| Crystal | Space group | System | Functional | Remark | Result |
|---|---|---|---|---|---|
| As-on-Si substitution at the tetragonal-MoSi2(110)/TiN(001) coincidence interface | - | one solute atom per 1.06 nm², matched at 6:12 surface cells, rotated by 1.7°, TiN strained by 2.7% and -3.8% | RPBE | the same calculation in r2SCAN missed its lab check; an idealized interface, with no sites tried inside the TiN | ΔW_sep per solute atom (Rice-Wang), solute on the MoSi2 fracture surface, negative for embrittlement -0.31 eV |
| exchange reaction TiBr4(g) + GeH4(g) → TiHBr3(g) + GeH3Br(g) | - | - | ωB97X-D3(BJ) | - | length of the newly formed Ti–H bond in the first product 1.65 angstrom; Mayer bond order (MBO) of the newly formed Ti–H bond in the first product 0.97; Hirshfeld charge of Ti in the first product 0.34 e; r_Ge–Br (new bond in product 2) 2.30 angstrom; Mayer bond order of the new Ge-Br bond in the second product 1.01; Hirshfeld (stockholder) charge on the second product's Ge atom 0.30 e |
| 4H-SiC (P63mc) with Pb on 2.78% of the C sites (1.3×10²¹ cm⁻³) | - | periodic array of neutral dopants, site beside 4 Si (hexagonal), at the undoped r2SCAN lattice, site symmetry 3m, no spin-orbit coupling | LAK on r²SCAN geometries | not checked against measurements; another form is close in energy, and other methods may prefer it | number of delocalized host-band carriers per dopant atom 0.00 |
| zinc-blende AlP | F-43m | C on P's site, charge -1 | HSE06 (partly with r²SCAN force constants) + T-matrix | not checked against measurements; the defect's scattering is probably a little low; a charged defect's resonance can depend on the cell's size | f_res,min from the phonon scattering phase shifts, sharp or broad resonance 6.6 THz |
| non-crystalline AlOF | - | ligand transfer F* + Ga(CH3)3 → CH3* + GaF(CH3)2, which hands CH3 to a top Al atom (originally bonded to 4 F and 2 O), 1.39 nm² cell | HSE06-D3(BJ)//r²SCAN+rVV10 | not checked against measurements; one site of one small amorphous model; the starting site has a lower form | energy of the lowest-energy bound state located relative to the separated reactants -1.50 eV |
| gaseous Co(PF3)3 | - | name: tris(trifluorophosphine)cobalt | G0W0@ωB97X-D3(BJ)//ωB97X-D3(BJ) | not checked against measurements | IE of occupied level 19, numbered from the top with degenerate levels merged 22.7 eV; IE of occupied level 20, numbered from the top with degenerate levels merged 38.4 eV; IE of occupied level 21, numbered from the top with degenerate levels merged 39.9 eV |
| bare rutile GeO2(110) | - | ordered monolayer of the sulfonic acid C12H26O3S (R-SO3H → RSO3* + H*, R = dodecyl, H* on a surface anion), 2.8 molecules per nm², 1 per cell | rev-vdW-DF2 | this kind of calculation missed its lab check; sensitive to the slab's thickness; such changes were mostly too negative | WF shift vs. uncoated substrate (flat-band vacuum-level step) -2.14 eV |
| amorphous La2Si2O7 | - | reaction La-O + NH3 → La-NH2 + H-O of one molecule with one La-O bond, at one 2.36 Å bond picked for a low transition state, with the attacked La bonded to 7 O, and the leaving O to 3 La at angles of 109° and 110° to the bond | r²SCAN+rVV10 | a learned potential made the glass; other bonds change too | ΔE_ZPE (free gas + empty glass → pre-reactive complex) 0.13 eV |
| H3O⁺-assisted Si–O bond cleavage by H3PO4 in the low-k organosilicate cluster model Si(OSiH3)(CH3)2-OSiH3 in aqueous solution | - | 3 further explicit waters, etchant at 1 mol/L, its parts already together, associative path | ωB97M-V/C-PCM//B3LYP-D4 | this method missed its lab check | Gibbs energy change ΔG for forming the prereaction complex from the separated reactants at 25 °C 34.0 kJ mol⁻¹; Gibbs free energy of the first transition state (Si-O bond formation and H transfer) relative to the separated reactants at 25 °C 90.6 kJ mol⁻¹; free energy of the adduct intermediate relative to the isolated reactants at 25 °C 76.9 kJ mol⁻¹; G(TS2) − G(separated reactants) for Si–O bond breaking with H transfer at 25 °C 78.6 kJ mol⁻¹; free energy of the product complex with respect to the isolated reactants at 25 °C 41.4 kJ mol⁻¹ |
| monoclinic hafnia | #14 | complex formed by F at the O position and In at the Hf position, charge -2, on the O site with 3 Hf at 2.04 to 2.14 Å, atom: F with 3 Hf at 2.09 to 2.51 Å and 5 O at 2.25 to 2.54 Å, part of the defect | r2SCAN meta-GGA | - | ground-state q_Bader(F) -0.82 e |
| a-Ga-Zn-O (cation ratio Ga:Zn = 5:1) | - | Ga atom (bonded to 5 O; to 4 O without the defect; 2.47 Å from the defect) at interstitial H (charge -1; as a hydroxyl; nearest metals Zn at 2.5 Å, Ga at 2.5 Å, Ga at 2.5 Å, Ga at 2.6 Å and Ga at 2.8 Å) | r2SCAN meta-GGA | such values missed their lab check; a learned potential made the glass; metals trap two of the electrons; includes a lasting rearrangement of the glass | C_Q (e²qQ/h) of ⁷¹Ga 15.1 MHz; η (EFG) 0.42 |
| the reaction ZrCpCl3* + H* → ZrCl3* + CpH* on Si-terminated ZrSi2(021) (axes c < a < b) | - | - | rev-vdW-DF2 | this method puts whole depositions too far uphill | reaction energy E_rxn, non-interacting separate adsorbates 0.08 eV |